First-principles data

When MgHfN2 (space group I4_1/amd) is calculated with AM05 (remark: doubtful: it includes the strain energy of another functional's geometry), the energy of formation is -1.68 eV/atom. We ran HISS on ordered HfTa0.5Nb0.5Ge (space group Immm) and found that its density of states within about 0.4 eV of the Fermi level is 0.321 states/eV per atom. When MgScPt (space group Cmcm) (-1.5% biaxial strain in the (001) plane) is calculated with MN12-SX, the calculated band gap is 0.00 eV. We ran r²SCAN+SOC on LuZr3 (space group P-6m2) and found that its volume is 24.5 Å³/atom. When Ga7P6Sb (space group R3m) is calculated with r²SCAN+D4 (remark: doubtful: the gap is so narrow that the bands may be inverted), the hole mass (harmonic mean over directions) is 0.225 m_e. We ran r2SCAN meta-GGA on PdTl2Cl6 (space group Fm-3m) and found that its volume is 26.3 Å³/atom. We ran optB88-vdW on ordered Sn0.75Ge0.25S0.5Se1.5 (space group P3m1) (+2.4% uniaxial deformation along [1-100]) and found that its energy relative to the unstrained cell is 3.652 meV/atom and its uniaxial stress, positive in tension is 1.847 GPa. When ordered Rb0.5K0.5ZnP (space group P-3m1) is calculated with TASK, the mean electron mass is 0.50 m_e.